Computed values

With HSE06 hybrid DFT, we obtain for fluorine substituting for carbon paired with nitrogen substituting for carbon in 4H-silicon carbide (P6$_{3}$mc) (ground-state configuration in each charge state) (remark: not checked against measurements) a hydrostatic strain-induced shift in formation energy for charge state q = 0 at ΔV/V = -1.5% of 113 meV, a hydrostatic strain-induced shift in formation energy for charge state q = 0 at ΔV/V = +1.5% of -117 meV, a ΔE$_{form}$ (-2% biaxial strain, (001) plane, q = 0) of -196 meV, a ΔE$_{form}$ (+2% biaxial strain, (001) plane, q = 0) of 60 meV, a ΔE$_{form}$ (-1% strain, uniaxial stress ∥ [100], q = 0, most stable orientation) of -145 meV and a ΔE$_{form}$ (+1% strain, uniaxial stress ∥ [100], q = 0, most stable orientation) of -40 meV. Calculations on chlorine substituting for oxygen in alpha-alumina (ground-state configuration in each charge state) with HSE06 hybrid DFT (remark: not checked against measurements) yield a shift of the defect formation energy on -1.5% hydrostatic volume change, q = +1, Fermi level pinned at the valence band maximum of 280 meV, a shift of the defect formation energy on +1.5% hydrostatic volume change, q = +1, Fermi level pinned at the valence band maximum of -273 meV, a formation energy at -2% (001) biaxial strain relative to the unstrained crystal, charge state +1, Fermi level at the valence band maximum of 625 meV, a formation energy at +2% (001) biaxial strain relative to the unstrained crystal, charge state +1, Fermi level at the valence band maximum of -391 meV, a change in defect formation energy at -1% strain under uniaxial stress along [100] for charge state +1, most favorable orientation, Fermi level at the VBM of 102 meV and a change in defect formation energy at +1% strain under uniaxial stress along [100] for charge state +1, most favorable orientation, Fermi level at the VBM of -86 meV. With HSE06 hybrid DFT, we obtain for a substitutional aluminum impurity paired with the carbon interstitial in diamond cubic silicon (ground-state configuration in each charge state) a shift of the defect formation energy on -1.5% hydrostatic volume change, q = -1, Fermi level pinned at the valence band maximum of 108 meV, a shift of the defect formation energy on +1.5% hydrostatic volume change, q = -1, Fermi level pinned at the valence band maximum of -109 meV, an E$_{f}$(ε) − E$_{f}$(0) for charge state q = -1 with E$_{F}$ at the VBM, biaxial strain ε = -2% in the (001) plane, most favorable orientation of -286 meV, an E$_{f}$(ε) − E$_{f}$(0) for charge state q = -1 with E$_{F}$ at the VBM, biaxial strain ε = +2% in the (001) plane, most favorable orientation of -547 meV, a change in defect formation energy at -1% strain under uniaxial stress along [110] for charge state -1, most favorable orientation, Fermi level at the VBM of -173 meV and a change in defect formation energy at +1% strain under uniaxial stress along [110] for charge state -1, most favorable orientation, Fermi level at the VBM of -166 meV. With HSE06 hybrid DFT, we obtain for P on Si's site next to a vacancy of N in β-Si3N4 (P63/m) (in its lowest form at each charge) (remark: the supercell may bias an open shell's anisotropy; not checked against measurements) a shift of the defect formation energy on -1.5% hydrostatic volume change, q = -3, Fermi level pinned at the valence band maximum of 198 meV, a shift of the defect formation energy on +1.5% hydrostatic volume change, q = -3, Fermi level pinned at the valence band maximum of -230 meV, a formation energy at -2% (001) biaxial strain relative to the unstrained crystal, charge state -3, Fermi level at the valence band maximum of -8 meV, a formation energy at +2% (001) biaxial strain relative to the unstrained crystal, charge state -3, Fermi level at the valence band maximum of -234 meV, a change in defect formation energy at -1% strain under uniaxial stress along [100] for charge state -3, most favorable orientation, Fermi level at the VBM of -62 meV and a change in defect formation energy at +1% strain under uniaxial stress along [100] for charge state -3, most favorable orientation, Fermi level at the VBM of -67 meV. Calculations on lithium substituting for zinc paired with tin substituting for indium in IGZO (InGaZnO$_{4}$) (P2/m) (cation-ordered phase, lowest-total-energy configuration at each defect charge) with HSE06 hybrid DFT (remark: not checked against measurements) yield a hydrostatic strain-induced shift in formation energy for charge state q = 0 at ΔV/V = -1.5% of -72 meV, a hydrostatic strain-induced shift in formation energy for charge state q = 0 at ΔV/V = +1.5% of 60 meV, a ΔE$_{form}$ (-2% biaxial strain, (001) plane, q = 0) of -104 meV, a ΔE$_{form}$ (+2% biaxial strain, (001) plane, q = 0) of 115 meV, a ΔE^f (q = 0, σ ∥ [100], ε = -1%) of -15 meV and a ΔE^f (q = 0, σ ∥ [100], ε = +1%) of 16 meV. Calculations on germanium substituting for aluminum paired with silicon substituting for aluminum in wurtzite aluminum nitride (ground-state configuration in each charge state) with HSE06 hybrid DFT (remark: the pair may not be bound; not checked against measurements) yield a shift of the defect formation energy on -1.5% hydrostatic volume change, q = +2, Fermi level pinned at the valence band maximum of -43 meV, a shift of the defect formation energy on +1.5% hydrostatic volume change, q = +2, Fermi level pinned at the valence band maximum of 44 meV, a formation energy at -2% (001) biaxial strain relative to the unstrained crystal, charge state +2, Fermi level at the valence band maximum of -466 meV, a formation energy at +2% (001) biaxial strain relative to the unstrained crystal, charge state +2, Fermi level at the valence band maximum of 488 meV, a change in defect formation energy at -1% strain under uniaxial stress along [100] for charge state +2, most favorable orientation, Fermi level at the VBM of -93 meV and a change in defect formation energy at +1% strain under uniaxial stress along [100] for charge state +2, most favorable orientation, Fermi level at the VBM of 91 meV. With HSE06 hybrid DFT, we obtain for lutetium substituting for hafnium in m-hafnium oxide (ground-state configuration in each charge state) (remark: not checked against measurements) a shift of the defect formation energy on -1.5% hydrostatic volume change, q = -1, Fermi level pinned at the valence band maximum of 111 meV, a shift of the defect formation energy on +1.5% hydrostatic volume change, q = -1, Fermi level pinned at the valence band maximum of -101 meV, a formation energy at -2% (001) biaxial strain relative to the unstrained crystal, charge state -1, Fermi level at the valence band maximum of 283 meV, a formation energy at +2% (001) biaxial strain relative to the unstrained crystal, charge state -1, Fermi level at the valence band maximum of -230 meV, a formation energy change ΔE$_{form}$ at the VBM for defect charge -1 (uniaxial stress ∥ [100], -1% strain) of 68 meV and a formation energy change ΔE$_{form}$ at the VBM for defect charge -1 (uniaxial stress ∥ [100], +1% strain) of -69 meV.